Simulation summary

Crystal; Symmetry; Case; Functional; Result; experimental value
Ba2 La1 Nb1 O6; No. 148; (0001) in-plane biaxial strain of +0.8%; DFT (PBEsol); calculated Eg (direct) 3.284 eV; -
Cd3 Mg1 S4; No. 156; -; GW (G0W0 from r²SCAN); calculated Eg (direct) 2.735 eV; -
Be3Zn2Se2Te3; R3m; -; HSE06 hybrid DFT; "calculated Eg (direct) 1.991 eV; directionally averaged hole effective mass (harmonic mean) 0.350 m_e"; -
bct Si; I4/mmm; +0.75% uniaxial strain along [001]; SCC-DFTB (tight binding); calculated Eg (direct) 1.053 eV; unstrained Si (Fd-3m): smallest direct gap = 3.5 eV (approximate value)